DFT results

r²SCAN+rVV10 gives amorphous Ge22Sb20S39Se19 (remark: a learned potential made the glass) a mean Born charge (Ge) of 2.43 e, a mean Born charge (S) of -1.89 e, a mean Born charge (Sb) of 2.67 e and a mean Born charge (Se) of -1.70 e.
r²SCAN+rVV10 gives non-crystalline (SiO2)0.583(B2O3)0.143(ZnO)0.274 (remark: a learned potential made the glass; the cells have voids) a mean Born charge (B) of 2.20 e, a mean Born charge (O) of -1.63 e, a mean Born charge (Si) of 3.24 e and a mean Born charge (Zn) of 1.96 e.